Relaxed structures from a DFT study of the gas-phase abstraction V(N(CH3)2)4 + OH → V(CH3NCH2)(N(CH3)2)3 + H2O

They can include metastable forms and fragments. Learned potentials proposed many of the starting structures.

The products' complex (8 C, 25 H, 4 N, 1 O and 1 V atoms, triplet), relaxed in ωB97X-D3(BJ):
39
pbc="F F F"
V -0.015 -0.165 -0.116
C -1.168 1.337 -2.296
H -2.004 0.692 -1.974
H -1.601 2.342 -2.473
H -0.811 0.957 -3.277
N -0.12 1.366 -1.291
C 0.973 2.218 -1.713
H 1.783 2.217 -0.968
H 0.65 3.271 -1.85
H 1.412 1.889 -2.678
C -1.118 -0.641 2.666
H -1.813 -0.114 3.352
H -1.253 -1.728 2.846
H -0.094 -0.383 2.974
N -1.348 -0.283 1.282
C -2.689 -0.66 0.867
H -2.869 -0.375 -0.184
H -3.467 -0.145 1.465
H -2.875 -1.75 0.956
C 2.785 -0.104 1.262
H 2.58 -1.113 1.647
H 3.246 -0.207 0.269
H 3.48 0.417 1.94
N 1.523 0.612 1.122
C 1.359 1.701 1.754
H 0.411 2.249 1.654
H 2.155 2.105 2.398
H -1.713 1.767 1.275
C 1.721 -2.666 -0.921
H 1.474 -3.683 -0.553
H 2.549 -2.287 -0.308
H 2.102 -2.782 -1.957
N 0.584 -1.785 -0.864
C -0.519 -2.27 -1.672
H -0.257 -2.353 -2.745
H -1.384 -1.578 -1.617
H -0.893 -3.257 -1.334
O -1.608 2.685 0.958
H -1.166 2.506 0.105
